{"compound": "MoC", "space_group": "P-6m2", "system": "V on Mo's site, rich limits set by the pure elements or spontaneous vacancies, ignoring other compounds", "method": "PBEsol on r2SCAN geometries", "remark": "not checked against measurements", "defect formation energy of dissolved V, Mo-rich chemical potentials, bulk V reference [eV]": 0.12, "defect formation energy of dissolved V, C-rich chemical potentials, bulk V reference [eV]": -0.33}
{"compound": "titanium aluminum carbide (Ti2AlC)", "space_group": "P63/mmc", "system": "fluorine interstitial, ground-state configuration, F adjacent to 3 Al and 2 Ti, for HF reacting to give dissolved F and free H2", "method": "r2SCAN+rVV10 on rescaled r2SCAN geometries", "remark": "not checked against measurements", "solution energy E_sol excluding zero-point energy [eV]": -0.50, "solution energy E_sol with r²SCAN ZPE [eV]": -0.57}
{"compound": "Mo3Si", "space_group": "Pm-3n", "system": "Cd on Mo's site", "method": "optB86b-vdW on r2SCAN geometries", "remark": "not checked against measurements", "dissolution energy of Cd with elemental bulk Cd and Mo as reference states [eV]": 3.30}
{"compound": "amorphous GeS2", "system": "one H2O molecule, at one cell's lowest site, centred 2.49 Å from the nearest atom of the undisturbed glass, closest contact O to Ge 1.94 Å", "method": "r2SCAN on r2SCAN+rVV10 geometries", "remark": "not checked against measurements; a learned potential made the glass", "ΔE_sol (free gas → dissolved state, negative if exothermic) [eV]": -1.26}
{"compound": "tungsten monocarbide (WC)", "space_group": "P-6m2", "system": "gold incorporated on the carbon sublattice", "method": "PBEsol on r2SCAN geometries", "remark": "not checked against measurements", "solution energy of Au relative to bulk Au and diamond [eV]": 9.76}
{"compound": "Mo_i in amorphous Y2Si2O7", "system": "charge state +1, E_F at midgap, averaged over the lowest-energy site of each cell", "method": "r2SCAN", "remark": "not checked against measurements; a learned potential made the glass", "solution energy relative to bulk Mo [eV]": 2.87, "solution energy relative to a free Mo atom [eV]": -2.75}
{"compound": "an extra Rh atom in amorphous Al3O3N", "system": "charge +3, Fermi level at mid-gap, mean over cells' lowest sites", "method": "r2SCAN", "remark": "not checked against measurements; a learned potential made the glass; the glass settled further in some cells", "solution energy relative to bulk Rh [eV]": 5.46, "solution energy relative to a free Rh atom [eV]": 0.06}
{"compound": "amorphous phase of Hf2Si2O5N2", "system": "one He atom, most stable site in a single supercell, center 2.75 Å from the nearest unperturbed host atom, shortest guest–host distance d(He–O) = 2.76 Å", "method": "r2SCAN on r2SCAN+rVV10 geometries", "remark": "not checked against measurements; a learned potential made the glass", "ΔE_sol (free gas → dissolved state, negative if exothermic) [eV]": 0.03}
{"compound": "moly disilicide (MoSi2)", "space_group": "I4/mmm", "system": "manganese incorporated on the molybdenum sublattice", "method": "optB86b-vdW on r2SCAN geometries", "remark": "not checked against measurements; may not be converged with the cell's size", "dissolution energy of Mn with elemental bulk Mn and Mo as reference states [eV]": 0.84}
{"compound": "an extra Ir atom in densified amorphous SiO2", "system": "charge +2, Fermi level at mid-gap, mean over cells' lowest sites", "method": "r2SCAN+rVV10 on r2SCAN geometries", "remark": "not checked against measurements; the glass is a bond-switching model", "solution energy relative to bulk Ir [eV]": 7.09, "solution energy relative to a free Ir atom [eV]": -0.48}
{"compound": "RuSi", "space_group": "Pm-3m", "system": "Be on Si's site", "method": "PBEsol on r2SCAN geometries", "remark": "not checked against measurements; may not be converged with the cell's size", "dissolution energy of Be with elemental bulk Be and Si as reference states [eV]": -0.18}
{"compound": "Re_i in amorphous Ti47N33O20", "system": "starting positions at the largest voids, after relaxation, mean over sites", "method": "RPBE on r2SCAN geometries", "remark": "not checked against measurements; a learned potential made the glass", "solution energy relative to bulk Re [eV]": 2.32}
{"compound": "TaB2", "space_group": "P6/mmm", "system": "Zn on Ta's site", "method": "PBEsol on r2SCAN geometries", "remark": "not checked against measurements", "dissolution energy of Zn with elemental bulk Zn and Ta as reference states [eV]": 2.90}
{"compound": "rhodium aluminide (RhAl)", "space_group": "Pm-3m", "system": "molybdenum incorporated on the rhodium sublattice, rich limits from the elemental reference phases or the onset of spontaneous vacancy formation, neglecting secondary compound phases", "method": "optB86b-vdW on r2SCAN geometries", "remark": "not checked against measurements", "defect formation energy of dissolved Mo, Rh-rich chemical potentials, bulk Mo reference [eV]": 1.94, "defect formation energy of dissolved Mo, Al-rich chemical potentials, bulk Mo reference [eV]": 0.21}
{"compound": "tantalum disilicide (TaSi2)", "space_group": "P6222", "system": "gallium incorporated on the tantalum sublattice, rich limits from the elemental reference phases or the onset of spontaneous vacancy formation, neglecting secondary compound phases", "method": "PBEsol on r2SCAN geometries", "remark": "not checked against measurements", "defect formation energy of dissolved Ga, Ta-rich chemical potentials, bulk Ga reference [eV]": 4.08, "defect formation energy of dissolved Ga, Si-rich chemical potentials, bulk Ga reference [eV]": 2.33}
{"compound": "tantalum(III) nitride (TaN)", "space_group": "P-62m", "system": "phosphorus interstitial, most stable configuration, P chemical potential from PH3 (reactant) and H2 (product)", "method": "PBEsol on rescaled r2SCAN geometries", "remark": "not checked against measurements; the small cell strains the interstitial, raising its energy", "solution energy E_sol excluding zero-point energy [eV]": 4.62, "solution energy E_sol with r²SCAN ZPE [eV]": 4.48}